Crystal & Symmetry & Case & Theory & Remark & Result \\
\hline
O_i in a-In-Zn-O (In:Zn = 1:1) & - & - & DFT-r2SCAN & a learned potential made the glass; not checked against measurements; it may sooner change its charge at most sites; a lower hop is often missed & standard deviation over sites of the lowest single-hop barrier (charge 0, the O-O bond passes to another pair of O) 0.11 eV \\
wurtzite AlN & P63mc & Ni on Al's site, charge 0, spin 3/2, about C3v symmetry, nucleus: Al with 4 N at 1.89 to 1.90 Å, 3.07 Å from the atom with the most spin, mean of 3 alike & DFT-HSE06 & - & quadrupole coupling eQVzz/h of ²⁷Al 1.79 MHz; field-gradient asymmetry η 0.14; net spin on the atom (in its Voronoi cell) 0.006 electrons; net p spin on the atom (in its PAW sphere) 0.001 electrons; net d spin on the atom (in its PAW sphere) 0.002 electrons \\
Ni2Al3 & P-3m1 & Ge on Ni's site, rich limits set by the pure elements or spontaneous vacancies, ignoring other compounds & PBEsol on r2SCAN geometries & not checked against measurements & solution energy (Ni-rich, Ge from bulk Ge) 1.94 eV; solution energy (Al-rich, Ge from bulk Ge) 0.38 eV \\
adsorbate-free m-HfO2(-111) & - & ligand transfer O* + SiF4 → O-SiF3* + F*, which hands F to a top Hf atom (originally bonded to 6 O), surface area of 1.31 nm² per cell & transition-state theory on HSE06-D3(BJ)//r2SCAN+rVV10 & not checked against measurements; a higher saddle may lie on the way; the saddle covers only a later part of the step & log10 of the rate constant of crossing the barrier in s⁻¹ (from the adsorbed state, 150 °C) 11.8; log10 of the rate constant of crossing the barrier in s⁻¹ (from the adsorbed state, 250 °C) 12.1 \\
non-crystalline In-Ga oxide of metal composition In:Ga = 3:1 & - & metal with a share of the trapped electrons at an O vacancy holding one H (charge -1; with two electrons trapped on metals) & DFT-r2SCAN & such values missed their lab check; a learned potential made the glass; most sites may ionize in a larger cell; some sites aren't minima in HSE06; some sites include a lasting rearrangement of the glass; most sites are probably less stable than at charge +1 & size of the quadrupole coupling C_Q of ⁷¹Ga (mean over 8 sites where that is Ga) 23.6 MHz; size of the quadrupole coupling C_Q of ⁷¹Ga (lowest of 8 sites where that is Ga) 14.0 MHz; size of the quadrupole coupling C_Q of ⁷¹Ga (highest of 8 sites where that is Ga) 35.8 MHz; scatter (1σ) of the size of the quadrupole coupling C_Q of ⁷¹Ga (over 8 sites where that is Ga) 7.5 MHz \\
non-crystalline In–Ga–Zn oxide with [In]:[Ga]:[Zn] = 1:1:2 & - & H atom (of a hydroxyl; nearest O at 0.995 and 1.73 Å; its O has Zn at 2.09 Å (which has 4 O), In at 2.16 Å (6 O), In at 2.32 Å (5 O)) at interstitial H (charge +1; as a hydroxyl; nearest metals Zn at 2.5 Å, Zn at 2.5 Å, In at 2.7 Å, In at 2.7 Å and In at 2.7 Å) & LAK on r2SCAN geometries & such values missed their lab check, which had only other elements; a learned potential made the glass; includes a lasting rearrangement of the glass & quadrupole coupling C_Q of ²H 0.202 MHz; field-gradient asymmetry η 0.07 \\
non-crystalline Ga-Zn oxide of metal composition Ga:Zn = 1:2 & - & H on metal at an O vacancy holding one H (charge -1; with two electrons trapped on metals) & HSE06 on r2SCAN geometries & such values missed their lab check, which had only other elements; a learned potential made the glass; some sites may ionize in a larger cell; some sites include a lasting rearrangement of the glass; most sites are probably less stable than at charge +1 & size of the quadrupole coupling C_Q of ²H (mean over 23 sites) 0.069 MHz; size of the quadrupole coupling C_Q of ²H (lowest of 23 sites) 0.030 MHz; size of the quadrupole coupling C_Q of ²H (highest of 23 sites) 0.092 MHz; scatter (1σ) of the size of the quadrupole coupling C_Q of ²H (over 23 sites) 0.014 MHz; size of the quadrupole coupling C_Q of ²H (mean over the 5 sites where it's bonded to 1 Ga) 0.077 MHz; size of the quadrupole coupling C_Q of ²H (mean over the 5 sites where it's bonded to 1 Ga and 1 Zn) 0.080 MHz \\
WF6 adsorbate on a bare m-ZrO2(001) slab & - & molecular adsorption, coverage 0.93 nm⁻² & r2SCAN+rVV10 & the surface is metastable, as it has a lower form; at best metastable, as a reacted form is lower in r2SCAN+rVV10; a bond of the surface opens & net Bader charge on the adsorbate -0.64 e; vacuum level shift on adsorption 0.42 eV \\
Langmuir–Hinshelwood step H2O* + Cl* → HCl* + OH* on the (111) surface of Ir precovered with 7.8 Cl per nm² & - & in-plane cell area 1.03 nm² & RPBE//rev-vdW-DF2 & not checked against measurements; the layer rearranges into a higher form than its reference, and a lower one may exist; the search may have missed a lower arrangement of the layer & reaction energy (each species adsorbed separately) 0.63 eV \\
Si dangling bond back-bonded to three Si atoms near the HfSiO4/Si(001) interface & - & 0.6 Å into the Si from interface 1, the upper (001) face of Si against HfSiO4, total charge 0, reaction: Si-H + H′2 → Si-H′ + HH′ & DFT-HSE06 & one path at one site in one model; this method missed its lab check & energy of the initial state relative to the neutral passivated site alone and H2 in the gas 0.20 eV; energy of the transition state relative to the neutral passivated site alone and H2 in the gas 1.78 eV; energy of the final state relative to the neutral passivated site alone and H2 in the gas 0.20 eV \\
the reactant complex of the gas-phase protolysis Cu(dmap)2 + N2H4 → Cu(NH2NH)(dmap) + Hdmap & - & doublet; Hdmap: 1-dimethylamino-2-propanol, dmap: 1-dimethylamino-2-propoxide & ωB97X-D3(BJ) & - & H-O distance (bond that the reaction forms) 2.02 Å; H-O Mayer bond order (bond that the reaction forms) 0.08 \\
elemental silicon (Si) & - & B–Pt complex (BSi–PtSi), spin magnetic moments of 0 and 1 μB in charge states +1 and 0, respectively & DFT-HSE06 & such values missed their lab check & relaxation energy (charge +1, from the geometry of charge 0) 0.08 eV; Huang Rhys factor (charge +1, from the geometry of charge 0) 4.0; effective phonon energy (charge +1, along the +1/0 configuration coordinate) 19 meV; relaxation energy (charge 0, from the geometry of charge +1) 0.09 eV; Huang Rhys factor (charge 0, from the geometry of charge +1) 4.2; effective phonon energy (charge 0, along the +1/0 configuration coordinate) 20 meV \\